SrPtAuIn (space group R3m) by PBEsol => electron-phonon resistivity at 300 K 15.6 μΩ-cm
intermetallic NbWAl (space group Fmm2, #42) by PBEsol => electron-phonon resistivity at 300 K 33.8 μΩ-cm
NbZr₃C₄ (niobium zirconium carbide) (space group Pmmm, #47), lattice parameters set to NbTi₃C₄ values by PBEsol => electron-phonon resistivity at 300 K 10.4 μΩ-cm
LiAu5Al (space group P4/mmm) by PBEsol => electron-phonon resistivity at 300 K 8.4 μΩ-cm